Compound	System	Theory	Remark	Result
Ce-substituted In2O3 (Ia-3, 3.12% of In atoms replaced, dopant density 9.5×10²⁰ cm⁻³)	neutral dopant in a periodic supercell, site coordinated by 6 O, undoped r2SCAN lattice parameters, site symmetry 2, without SOC	LAK on r²SCAN geometries	the same calculation in HSE06 missed its lab check; another form is close in energy, and other methods may prefer it; dopant states pin the Fermi level, so the carrier count is an estimate	EF − EV 2.692 eV; doping-induced increase in optical bandgap 0.785 eV; electron optical mass 0.328 m_0; unscreened plasma energy ħω_p 1.19 eV
cubic SrTiO3 (Pm-3m) with Ta on 6.25% of the Ti sites (1.0×10²¹ cm⁻³)	periodic array of neutral dopants, at the undoped r2SCAN lattice, no spin-orbit coupling	r2SCAN	the same calculation in HSE06 missed its lab check; forms that distort the whole host were lower	EF − EV 2.562 eV; electron optical mass 0.727 m_0; unscreened plasma energy ħω_p 1.41 eV